| Formula | System | Method | Remark | Result |
|---|---|---|---|---|
| Mo(NH2)F6* rearrangement to Mo(HF)(NH)F5* over Mo/N-terminated β-Mo2N(001) | - | optB88-vdW//rev-vdW-DF2 | the same calculation in rev-vdW-DF2 missed its lab check; only an estimate, as no saddle converged | reaction barrier measured from the adsorbed reactant 1.21 eV |
| reaction chain-C6* → CCCC* + C2* on Al-terminated θ-CuAl2(001) | chain-C6: a chain of bare carbon atoms | optB88-vdW//rev-vdW-DF2 | the same calculation in rev-vdW-DF2 missed its lab check; the surface itself rearranges | reaction barrier measured from the adsorbed reactant 1.46 eV |
| CCHCH2CCCH2CH2CHO(a) → CCHCH2CCCH2CH2CO(a) + H(a) on the Ru(0001) facet | - | rev-vdW-DF2 | this method missed its lab check | reaction barrier measured from the adsorbed reactant 0.27 eV |
| reaction Mo((CH3)3CN)2(N(CH3)2)2* → Mo(CH3C(CH2)(CH3)N)((CH3)3CN)(N(CH3)2)2* + H* on Mo(110) precovered with 2.3 (CH3)3CN per nm² | in-plane cell area 1.75 nm² | r2SCAN+rVV10//rev-vdW-DF2 | the same calculation in rev-vdW-DF2 missed its lab check on clean surfaces' barriers | reaction barrier measured from the adsorbed reactant 0.60 eV; TS energy vs. gas-phase reactant -1.57 eV; ΔEa,app (covered − clean), with gas-phase reference states 2.90 eV |